Calculated properties

Calculations on tetragonal Na2TlNbO4 (I-42m) (biaxially strained by -3% in the (001) plane) with MACE-MPA-0 (machine-learned potential) (remark: doubtful: it relaxed to a cell whose proportions differ from the given one's by over 8%) yield an energy relative to the unstrained cell of 1.941 meV/atom and a mean in-plane stress, positive in tension of -0.787 GPa.
Calculations on half-Heusler MgPtSb (F-43m) (biaxially strained by +0.5% in the (110) plane) with PET-OMat-S (machine-learned potential) yield an energy relative to the unstrained cell of 0.348 meV/atom and a mean in-plane stress, positive in tension of 0.497 GPa.
With PBEsol+U+D3(BJ)-ATM, we obtain for sphalerite (ZnS) (+1% axial strain in the [001] direction) an energy relative to the unstrained cell of 0.342 meV/atom and a uniaxial stress, positive in tension of 0.582 GPa.
Calculations on trigonal InAl3Sb2P2 (P3m1) (uniaxially strained by +1.5% along [1-100], zero transverse strain) with revTPSS yield an energy relative to the unstrained cell of 1.726 meV/atom and a uniaxial stress, positive in tension of 1.543 GPa.
Calculations on monoclinic Sr2CaPbTe4 (P2/m) (+1.5% axial strain in the [001] direction) with MACE-MPA-0 (machine-learned potential) yield an energy relative to the unstrained cell of 1.232 meV/atom and a uniaxial stress, positive in tension of 0.739 GPa.
Calculations on RbCa2Cl5 (Immm) (+1.2% shear strain between [010] and [100]) with r²SCAN yield an energy relative to the unstrained cell of 0.098 meV/atom and a shear stress of 0.096 GPa.
Calculations on chalcopyrite MgSiP2 (I-42d) (+1% uniaxial strain along [110]) with GGA-PBEsol yield an energy relative to the unstrained cell of 0.440 meV/atom and a uniaxial stress, positive in tension of 0.677 GPa.
With PET-OMat-S (machine-learned potential), we obtain for orthorhombic Ga3AlPAs3 (Pmm2) (-1.5% axial strain in the [010] direction) an energy relative to the unstrained cell of 1.731 meV/atom and a uniaxial stress, positive in tension of -1.636 GPa.